| Compound | System | Theory | Remark | Result |
|---|---|---|---|---|
| bare W(110) | ordered monolayer of the thiol C7H8S (R-SH → RS* + ½ H2, R = benzyl), 3.54 molecules per nm², 1 per cell | optB88-vdW on rev-vdW-DF2 geometries | this kind of calculation missed its lab check; such changes were mostly too negative; noisy by about 0.05 eV | change in work function on coating -1.63 eV |
| bare Ru(0001) substrate | ordered monolayer of the alkyne C6H10 (R-C≡CH → RCC* + ½ H2, R = butyl), surface density 3.97 molecules per nm², 1 in each cell | optB88-vdW on rev-vdW-DF2 geometries | this kind of calculation missed its lab check; such changes were mostly too negative; noisy by about 0.05 eV | change in work function on coating -1.25 eV |
| adsorbate-free α-Al$_{2}$O$_{3}$(0001) | ordered monolayer of the thiol C8H18S (R-SH → RS* + H*, R = octyl, H* on a surface anion), surface density 5.11 molecules per nm², 1 in each cell | BEEF-vdW on rev-vdW-DF2 geometries | this kind of calculation missed its lab check; such changes were mostly too negative | change in work function on coating (the step in the vacuum level, with no band bending) 0.84 eV |
| β-Si3N4(0001) with 6.0 OH and 6.0 NH per nm² | ordered monolayer of the silanetriol C12H28O3Si (O-H* + R-Si(OH)3 → O-Si(OH)2R* + H2O, R = dodecyl), 2 molecules per nm², 1 per cell | optB88-vdW on rev-vdW-DF2 geometries | this kind of calculation missed its lab check; such changes were mostly too negative; the silanes aren't cross-linked | change in work function on coating (the step in the vacuum level, with no band bending) -1.42 eV |
| bare Mo(110) | ordered monolayer of the phosphonic acid C6H7O3P (R-PO(OH)2 → RPO3H* + ½ H2, R = phenyl), 4.77 molecules per nm², 2 per cell | BEEF-vdW on rev-vdW-DF2 geometries | this kind of calculation missed its lab check; such changes were mostly too negative | change in work function on coating -2.58 eV |
| bare anatase TiO$_{2}$(101) slab | ordered monolayer of the thiol C6H6S (R-SH → RS* + H*, R = phenyl, H* on a surface anion), surface density 5.17 molecules per nm², 2 in each cell | rev-vdW-DF2 | this kind of calculation missed its lab check; such changes were mostly too negative | change in work function on coating (the step in the vacuum level, with no band bending) -1.01 eV |
| bare Cu(111) substrate | ordered monolayer of the phosphonic acid C12H27O3P (R-PO(OH)2 → RPO3H* + ½ H2, R = dodecyl), surface density 5.21 molecules per nm², 2 in each cell | r²SCAN+rVV10 on rev-vdW-DF2 geometries | this kind of calculation missed its lab check; such changes were mostly too negative | change in work function on coating -1.12 eV |
| pristine m-HfO$_{2}$($\bar{1}$11) | ordered monolayer of the carboxylic acid C5H10O2 (R-COOH → RCOO* + H*, R = butyl, H* on a surface anion), surface density 2.29 molecules per nm², 1 in each cell | r²SCAN+rVV10 on rev-vdW-DF2 geometries | this kind of calculation missed its lab check; such changes were mostly too negative | change in work function on coating (the step in the vacuum level, with no band bending) -1.53 eV |
| bare Co(0001) substrate | ordered monolayer of the phosphonic acid C6H7O3P (R-PO(OH)2 → RPO3* + H2, R = phenyl), surface density 4.76 molecules per nm², 2 in each cell | r²SCAN+rVV10 on rev-vdW-DF2 geometries | this kind of calculation missed its lab check; such changes were mostly too negative | change in work function on coating -1.99 eV |
| adsorbate-free TiN(100) | ordered monolayer of the phosphonic acid C10H6F17O3P (R-PO(OH)2 → RPO3* + H2, R = 1H,1H,2H,2H-perfluorodecyl), surface density 2.8 molecules per nm², 1 in each cell | BEEF-vdW on rev-vdW-DF2 geometries | this kind of calculation missed its lab check; such changes were mostly too negative | change in work function on coating 2.53 eV |
| adsorbate-free Cu$_{2}$O(111) | ordered monolayer of the carboxylic acid C3H6O2 (R-COOH → RCOO* + H*, R = ethyl, H* on a surface anion), surface density 4.84 molecules per nm², 3 in each cell | BEEF-vdW on rev-vdW-DF2 geometries | this kind of calculation missed its lab check; such changes were mostly too negative; a non-stoichiometric surface may be more stable; not every molecule is bonded to the surface; protons moved, so the layer isn't quite the equation's product; includes a rearrangement of the surface | change in work function on coating (the step in the vacuum level, with no band bending) -1.03 eV |
| pristine m-WO$_{3}$(001) | ordered monolayer of the carboxylic acid C13H10O2 (R-COOH → RCOO* + H*, R = biphenyl-4-yl, H* on a surface anion), surface density 1.84 molecules per nm², 1 in each cell | r²SCAN+rVV10 on rev-vdW-DF2 geometries | this kind of calculation missed its lab check; such changes were mostly too negative; protons moved, so the layer isn't quite the equation's product | change in work function on coating (the step in the vacuum level, with no band bending) -1.57 eV |
| bare Ir(111) substrate | ordered monolayer of the thiol C12H26S (R-SH → RS* + ½ H2, R = dodecyl), surface density 3.93 molecules per nm², 1 in each cell | rev-vdW-DF2 | this kind of calculation missed its lab check; such changes were mostly too negative | change in work function on coating -1.98 eV |
| bare Au(111) substrate | ordered monolayer of the thiol C12H10S (R-SH → RS* + ½ H2, R = biphenyl-4-yl), surface density 3.92 molecules per nm², 2 in each cell | rev-vdW-DF2 | this kind of calculation missed its lab check; without the metal adatoms that real thiolates bind; such changes were mostly too negative; without the herringbone reconstruction | change in work function on coating -1.37 eV |
| hydroxylated α-cristobalite SiO$_{2}$(101) with 4.9 OH/nm² as single silanols | ordered monolayer of the aminosilane C10H12F5NSi (O-H* + R-SiMe2(NMe2) → O-SiMe2R* + HNMe2, R = pentafluorophenyl), surface density 2.45 molecules per nm², 2 in each cell | optB88-vdW on rev-vdW-DF2 geometries | this kind of calculation missed its lab check; such changes were mostly too negative | change in work function on coating (the step in the vacuum level, with no band bending) 0.20 eV |
| pristine m-ZrO$_{2}$($\bar{1}$11) | ordered monolayer of the thiol C4H10S (R-SH → RS* + H*, R = butyl, H* on a surface anion), surface density 4.51 molecules per nm², 2 in each cell | r²SCAN+rVV10 on rev-vdW-DF2 geometries | this kind of calculation missed its lab check; such changes were mostly too negative; protons moved, so the layer isn't quite the equation's product | change in work function on coating (the step in the vacuum level, with no band bending) -0.75 eV |